DFT results

Formula  Space group  Functional  Result
RaCaGe  Pnma, #62  HSE06  computed min. direct gap 0.69 eV
NaSr2OsO6  P21/c, #14  r2SCAN  O2 release energy 2.94 eV per molecule; weight fraction released as O2 in the first step 2.9 %
Sr2CrOsO6  P21/m  r2SCAN+U  weak ferromagnetic magnetization μ_0M 0.9 mT
Sc2HfO4S  P63/mmc, #194  PBE  crystallographic density Dx 5.93 g/cm^3; decomposition energy (negative if stable) 43 meV per atom; cohesive energy of the solid 6.93 eV atom⁻¹
CsRbCuP  Ama2, #40  r2SCAN  magnetization M 0.00 μ_B/atom
TlAg3O3  P63/m, #176  r2SCAN  volume per atom 15.4 Å^3/atom
MgI2O8  P2  r2SCAN  computed min. direct gap 1.94 eV
Cs5CuSe3  I4/mcm, #140  PBE  crystallographic density Dx 3.89 g/cm^3; cohesive energy of the solid 2.59 eV atom⁻¹
CsAuCl2  I4/mcm, #140  r2SCAN+rVV10  magnetization M 0.00 μ_B/atom
Lu2Ni2Pb  Immm  r2SCAN  magnetization M 0.00 μ_B/atom
NaB2F7  P21, #4  r2SCAN  volume per atom 14.6 Å^3/atom
Cu3SiBS5  P1  HSE06  computed min. direct gap 2.94 eV
NiFe2F6  C2/m  r2SCAN+U  computed min. direct gap 2.91 eV
Be3BN3  P63/mmc, #194  PBE  magnetization M 0.00 μ_B/atom
Li5TaO5  C2/m, #12  r2SCAN  rigidity modulus 75.2 GPa; E-modulus 184 GPa
CaHfO3  Cmcm  r2SCANh  computed E_gap 4.50 eV
Lu2FeGa8  P4/mmm, #123  r2SCAN  current spin polarization P (maximized over direction) 0.0 %; maximum altermagnetic splitting ΔE_max 0.00 eV; average altermagnetic (AM) splitting of opposite-spin bands 0.000 eV
Na6MgTiO4(N3)4  P2/m, #10  r2SCANh  volume per atom 11.5 Å^3/atom
Tl3BiBr6  P21/c, #14  PBE  volume per atom 39.2 Å^3/atom
ThTi2N4  Pna21, #33  r2SCAN  magnetization M 0.00 μ_B/atom
RbU2O6  Cmcm  r2SCAN  magnetization M 0.00 μ_B/atom
Na3GaF6  R-3, #148  r2SCAN+rVV10  crystallographic density Dx 3.42 g/cm^3; cohesive energy of the solid 4.22 eV atom⁻¹
Eu2PCl  R-3m, #166  r2SCAN  ΔEf -1.95 eV atom⁻¹
K2NaGdF6  Fm-3m  r2SCAN  magnetization M 0.70 μ_B/atom